Computed values

compound & space group & method & remark & formation energy referenced to the C2/m phases of PbSn5Se6 and PbSn5S6 [meV/atom] \\
\hline
PbSn5Se5S & Cm & r2SCAN & doubtful: the cell and its end members may not have kept one structure & -1.879 \\